Simulation summary

CH$_{3}$CH(CH$_{3}$)OH* decomposition to CH$_{3}$CH(CH$_{2}$)OH* and H* on the (0001) face of ruthenium carrying 2.5 acetylacetonate groups per square nanometer (1.59 nm² cell, acac: acetylacetonate) was studied in rev-vdW-DF2 (remark: this method missed its lab check on clean surfaces' barriers; any barrier to entering the layer is left out), where its energy of the transition state relative to the gas-phase reactant equals 0.06 eV.

Within RPBE//rev-vdW-DF2, the reaction Mo((CH3)3CN)2(N(CH3)2)2* → Mo((CH3)3CN)2(CH3NCH2)(N(CH3)2)* + H* on Mo(321) precovered with 7.8 H per nm² (1.67 nm² cell) is found to have an energy of the transition state relative to the gas-phase reactant of 1.06 eV.

Within r2SCAN+rVV10//rev-vdW-DF2, the reaction AlCl3* → AlCl2* + Cl* on Al/Ni-terminated NiAl(110) precovered with 3.7 (Cp) per nm² (1.64 nm² cell) (remark: the same calculation in rev-vdW-DF2 missed its lab check on clean surfaces' barriers; the saddle has no imaginary mode on a rigid slab; any barrier to entering the layer is left out) is found to have an energy of the transition state relative to the gas-phase reactant of -0.23 eV.

Within r2SCAN+rVV10//rev-vdW-DF2, the reaction Rh(EtCp)(cod)* → Rh(cod)* + (EtCp)* on Rh(211) precovered with 1.1 (EtCp) per nm² (1.78 nm² cell, cod: 1,5-cyclooctadiene) (remark: the same calculation in rev-vdW-DF2 missed its lab check on clean surfaces' barriers; the slab's lower magnetic state isn't used) is found to have an energy of the transition state relative to the gas-phase reactant of -3.04 eV.